Calculated properties

Cd<sub>3</sub>Zn<sub>8</sub>SnTe<sub>12</sub> (P1, no. 1) by HSEsol -> calculated E<sub>gap</sub> 1.08 eV
VZn<sub>8</sub>Si<sub>7</sub>Sb<sub>16</sub> (I-4, no. 82), no spin by HSEsol -> calculated E<sub>gap</sub> 0.00 eV
Sr<sub>2</sub>Cu<sub>2</sub>HfS<sub>5</sub> (C2/m, no. 12) by HSE -> calculated E<sub>gap</sub> 1.06 eV
TiO<sub>2</sub> (P-3m1, no. 164) by HSE -> calculated E<sub>gap</sub> 4.33 eV [observed: TiO2 (phase not stated): band gap = 3.0 eV (298 K)]
SrZrTe<sub>3</sub> (Pnma, no. 62) by r2SCAN+rVV10 -> calculated E<sub>gap</sub> 0.00 eV
MnIn8(PF6)7F6 (P1) by HSE -> calculated E<sub>gap</sub> 2.01 eV
Ge2Te3 (P-31c) by HSE -> calculated E<sub>gap</sub> 1.06 eV
BiSb<sub>3</sub>Se<sub>6</sub> (R3m, no. 160) by HSE -> calculated E<sub>gap</sub> 0.67 eV
Mo<sub>2</sub>AlC MAX phase by HSE -> calculated E<sub>gap</sub> 0.00 eV
CuCd<sub>2</sub>GaTe<sub>4</sub> (I-42m, no. 121) by HSE -> calculated E<sub>gap</sub> 1.33 eV
BaZnBe<sub>2</sub>O<sub>4</sub> (P-62c, no. 190) by HSE -> calculated E<sub>gap</sub> 4.37 eV
B-Ta<sub>2</sub>O<sub>5</sub> by an optimally tuned hybrid with spin-orbit coupling -> calculated E<sub>gap</sub> 5.20 eV [observed: Ta2O5 (phase not stated): band gap = 3.85 eV (crystalline)]